Simulation summary

| Compound | Symmetry | Case | Theory | Remark | Maximum zone-center phonon frequency (no LO-TO splitting) [cm⁻¹] |
|---|---|---|---|---|---|
| MgInAlO4 | R3m | +2% uniaxial strain along [0001] | DFT (r2SCAN) | without LO-TO splitting | 699 |
| GaIn2AlN4 | I-4 | - | PET-OMAD-S (machine-learned potential) | without LO-TO splitting | 662 |
| ScTiFe4 | F-43m | - | BEEF-vdW | doubtful; without LO-TO splitting | 368 |
| KLaO2 | P6_3/mmc | - | SevenNet-l3i5 (machine-learned potential) | without LO-TO splitting | 406 |
| L12 FePt3 | Pm-3m | - | PET-OMat-S (machine-learned potential) | not the ground state; without LO-TO splitting | 180 |
| SnSi4Ge2C | Cm | -4.5% biaxial strain in the (001) plane, other dimensions held | DFT (PBEsol) | without LO-TO splitting | 802 |
| Zr2TaRu6Zn3 | Cmmm | - | DFT (r2SCAN) | without LO-TO splitting | 240 |
| Mg2SSe | R-3m | at 2.5 GPa | DFT (PBEsol) | without LO-TO splitting | 356 |